First-principles data

1. Zn substituting for Hf near the a-HfO$_2$/a-In$_3$GaZn$_2$O$_8$ interface, at a depth of 2.5 Å in amorphous HfO$_2$ from interface 2, 7-fold coordinated by O: TASK (remark: one site in one model; a metastable level in HSE06; includes a wider rearrangement of the stack; involves a charge at which the stack's own anions bond to each other; the same calculation in HSE06 missed its lab check) E(0/-1) − E$_V$, with E$_V$ of amorphous In$_3$GaZn$_2$O$_8$ 0.83 eV
2. interstitial O near the a-Al$_2$O$_3$/a-In$_3$GaZn$_2$O$_8$ interface, 2.7 Å into the amorphous In3GaZn2O8 from interface 1, bonded to 1 In + 1 O + 1 Zn at charge +1, bonded to 2 Ga + 1 In at charge -2: HISS (remark: one site in one model; the defect moves or rebonds away from this site; not converged with the cell's size; its depth differs with its charge; the same calculation in HSE06 missed its lab check) E(+1/0) − E$_V$, with E$_V$ of amorphous In$_3$GaZn$_2$O$_8$ 1.86 eV